| Compound | Symmetry | Functional | Remark | Electron band mass [m_e] |
|---|---|---|---|---|
| NaLiTa2O6 | R3, No. 146 | PBE | doubtful | 2.61 |
| Sc2InN3 | P-3m1, No. 164 | r2SCAN+D3(BJ) | - | 0.57 |